DFT results

Task: estimate the HSEsol result for Al6As2P3Sb (No. 6) (remark: doubtful: it includes the strain energy of another functional's geometry).
Answer: enthalpy of mixing ΔH_mix from the Pm end members Al2PAs and Al2PSb 12.39 meV per atom